According to rev-vdW-DF2, CH3CNC(CH2)CH2 on Al-terminated θ-CuAl2(001) has a shortest bond from adsorbate C to surface Al of 2.00 Å, a shortest bond from adsorbate N to surface Al of 1.93 Å, a longest C-C bond length within the adsorbate of 1.53 Å and a longest C-N bond length within the adsorbate of 1.49 Å.